First-principles data

formula, system, theory, mean N–Ru bond distance between adsorbate and surface [Å], mean C–Ru bond distance between adsorbate and surface [Å], mean net Bader charge of the largest adsorbed fragment per molecule [e], "shift in the slab cell's dipole moment on inhibitor coverage, relative to the uninhibited surface (positive end towards vacuum counted as positive) [e Å]"
"Ru (0001), bare", "inhibitor layer of N,N-dimethylaniline (bound by PhNMe2 → C8H10N* + ½ H2), 1.57 nm² cell, 0.6 molecules per nm²", r²SCAN+rVV10, 2.18, 2.30, -0.55, 0.91